Simulation summary

GGA-PBEsol gives Ba2IrPdO6 in Fm-3m, cubic (remark: not the ground state; doubtful) a bulk elastic modulus of 137 GPa.

PET-OMAD-S (machine-learned potential) gives AlRhF6 in R-3, rhombohedral a bulk elastic modulus of 51 GPa.

GGA-PBEsol predicts that TaNb2V2 in Cmcm, orthorhombic has a bulk elastic modulus of 190 GPa.

MACE-MPA-0 (machine-learned potential) predicts that Sr2MgAl3 in Cm, monoclinic has a bulk elastic modulus of 38 GPa.

PET-OMat-S (machine-learned potential) predicts that ScAlSn in Cmcm, orthorhombic has a bulk elastic modulus of 68 GPa.

PET-OMAD-S (machine-learned potential) predicts that Nb3Mo2 in I4/mmm has a bulk elastic modulus of 188 GPa.

SevenNet-0 (machine-learned potential) predicts that AlIn3O6 in R3, rhombohedral has a bulk elastic modulus of 160 GPa.

MACE-MPA-0 (machine-learned potential) gives Ba2HgCu in R3m, rhombohedral a bulk elastic modulus of 10 GPa.

PET-OMAD-S (machine-learned potential) predicts that LuOF in Pnma, orthorhombic (remark: doubtful: it relaxed to a cell whose proportions differ from the given one's by over 8%) has a bulk elastic modulus of 120 GPa.

PET-OMat-S (machine-learned potential) predicts that Sm2ZnGa in P4/mmm, tetragonal has a bulk elastic modulus of 55 GPa.

GGA-PBEsol gives W2Ru3Ag3 in Amm2, orthorhombic a bulk elastic modulus of 208 GPa.

SevenNet-l3i5 (machine-learned potential) predicts that Ba2CaRuS6 in I4/m has a bulk elastic modulus of 53 GPa.

GFN1-xTB (tight binding) predicts that Pb5CdSe3Te3 in P3m1, trigonal has a bulk elastic modulus of 74 GPa.

HISS gives MgRuAl in Pmmm, orthorhombic a bulk elastic modulus of 106 GPa.

PET-MAD-S 1.6+D3(BJ) (machine-learned potential) gives Zr3TiF8 in R3m, rhombohedral a bulk elastic modulus of 32 GPa.

HSE gives LaRu2Al2 in I4/mmm, tetragonal (remark: doubtful: the cell is unstable against strain in DFT) a bulk elastic modulus of 102 GPa.